When orthorhombic Li2CrTiO4 (Pnma) is calculated with r²SCAN+U, the conduction-band density-of-states effective mass is 1.2 m0, the Nc at room temperature is 3.5e+19 cm^-3, the splitting between the lowest CB and the next like-spin CB is 0.04 eV, the exchange splitting between the conduction band minima of the two spin channels is 0.55 eV, the hole effective mass mp* is 4.7 m0 and the hole DOS effective mass is 4.6 m0.
We ran DFT (r2SCAN) on rhombohedral Ag3PS3 (R3c) and found that its conduction-band density-of-states effective mass is 1.1 m0, its Nc at room temperature is 2.8e+19 cm^-3, its energy separation between the two lowest conduction bands is 0.50 eV, its hole effective mass mp* is 0.58 m0, its hole DOS effective mass is 0.62 m0 and its effective valence band density of states (300 K) is 1.2e+19 cm^-3.